Computed values

crystal	space group	theory	remark	energy relative to the C2/m (form 1) phase [meV atom⁻¹]
Hf4CN3	R-3m	r²SCAN+rVV10	doubtful: it includes the strain energy of another functional's geometry	13.37